Calculated properties

Calculations on MgCdSe₂ in Pna2₁ with hybrid DFT (HSE06) yield a calculated direct band gap of 2.58 eV, a density of 4.43 g/cm3 and a ΔE vs. competing phases of 2 meV atom⁻¹.
With DFT (r2SCAN), we obtain for SbP₂O₇ in P2₁/c a magnetic moment per atom of 0.00 μ_B/atom.
Calculations on Mg₂Si₂AsP₃ in C2 with DFT (r2SCAN) yield a κL along a at room temperature (BTE, r2SCAN) of 19.11 W m⁻¹ K⁻¹, a b-axis lattice thermal conductivity at room temperature from the Boltzmann transport equation with r2SCAN of 18.44 W m⁻¹ K⁻¹, a lattice thermal conductivity along [001] at room temperature obtained by solving the BTE with r2SCAN force constants of 21.05 W m⁻¹ K⁻¹, a phonon mean free path at 50% cumulative lattice thermal conductivity at room temperature (BTE, r2SCAN) of 187.5 nm, a mean κ_lat at room temperature with no phonon–isotope scattering (r2SCAN phonon BTE) of 20.24 W m⁻¹ K⁻¹ and a τ_4ph⁻¹/τ_tot⁻¹ for heat-carrying modes (r2SCAN-BTE, T = 300 K) of 6.4 %.
With DFT (r2SCAN), we obtain for RbHI₂ in I4/mcm a magnetic moment per atom of 0.00 μ_B/atom.
With DFT (r2SCAN), we obtain for Mg₃CdS₄ in Pmn2₁ (temperature: 300, grain: 20) a r2SCAN-BTE phonon thermal conductivity at room temperature, maximised over all directions of 9.44 W m⁻¹ K⁻¹, a mean κ_lat at room temperature with no phonon–isotope scattering (r2SCAN phonon BTE) of 9.03 W m⁻¹ K⁻¹, a τ_4ph⁻¹/τ_tot⁻¹ for heat-carrying modes (r2SCAN-BTE, T = 300 K) of 9.5 %, a phonon mean free path at 50% cumulative lattice thermal conductivity at room temperature (BTE, r2SCAN) of 129.4 nm, a κL along a at room temperature (BTE, r2SCAN) of 9.13 W m⁻¹ K⁻¹ and a b-axis lattice thermal conductivity at room temperature from the Boltzmann transport equation with r2SCAN of 7.76 W m⁻¹ K⁻¹.
With DFT (r2SCAN), we obtain for AuCu3-type YIn₃ a density of 7.33 g/cm3, a ΔE vs. competing phases of -96 meV atom⁻¹, an E_coh of 3.36 eV atom⁻¹ and a N(EF) of 0.49 per eV per atom.
Calculations on Sc₂Si in Pnma with DFT-PBEsol yield a modulus of rigidity (G) of 50 GPa and a Young's modulus E of 126 GPa.
Calculations on the (001) surface of TbMnSi in P4/nmm with DFT (r2SCAN) yield a γ_surf of 1.03 J/m².
Calculations on ZnAlAsSe in R3m with AMSET without the carriers' screening of phonons (r²SCAN's bands fitted to HSE06's, with spin-orbit coupling) yield a Fröhlich scattering fraction for electrons in the impurity-free crystal at 600 K of 97 %, an n-type power factor anisotropy at 600 K (AMSET, best-axis peak over worst-axis value at the same doping) of 1.1, a maximum n-type power factor along the best axis at 600 K (AMSET) of 6.7 μW/(cm K²), an electrical conductivity σ calculated with AMSET for 10¹⁹ cm⁻³ electron doping at 600 K of 232 S/cm and a μe (n = 10¹⁹ cm⁻³, 600 K, AMSET) of 145 cm²/Vs.
Calculations on K₂Cu₃Ge₅O₁₄ in P1̄ with r²SCAN+U, with HSE06's ε∞ yield a static dielectric constant ε0 of 8.2.
With DFT (r2SCAN), we obtain for LaFe₂P₂ in I4/mmm a fraction of the positive contribution to thermal expansion canceled by modes with negative Grüneisen parameters at room temperature (r2SCAN) of 0.00 % and a fully quasi-harmonic mean linear thermal expansivity at room temperature computed with r2SCAN of 11.6 10⁻⁶/K.
Calculations on In₃AsP₂ in Cc with hybrid DFT (HSE06) yield a calculated electronic band gap of 1.02 eV.